First-principles data

Within r2SCAN meta-GGA, an atomically thin sheet of WReS₄ [#59] (1 layer thick) is found to have an E_vac − EF of 4.45 eV.
A sheet of W2N3 [P63/mmc] (1 layer) was studied in optB88-vdW, where its E_vac − EF equals 7.22 eV.
Within HSEsol+SOC, a (001)-oriented slab of Au₂Cu₃ (~15 Å thick, outermost Au replaced by Pd) is found to have an E_vac − EF of 4.58 eV.
the Ca₅PdAu₄ (110) surface [#123] (10.0 Å thick film) was studied in vdW-DF3-opt1, where its E_vac − EF equals 3.05 eV.
Within AM05, the Sc₄ZrRu₅ (101) surface [#123] (12.5 Å thick film) is found to have an E_vac − EF of 3.00 eV.
Within r2SCAN meta-GGA, the (100) surface of MgLa2Y [I-4m2] (12.3 Å film) is found to have an E_vac − EF of 2.92 eV.
A (110) film of Au8Sb (about 13 Å thick, with Ag for the outermost Au) was studied in r2SCAN meta-GGA, where its E_vac − EF equals 4.29 eV.
Within DFT (PBEsol), the MgYHgTl (110) surface [#216] (10.2 Å thick film) is found to have an E_vac − EF of 3.96 eV.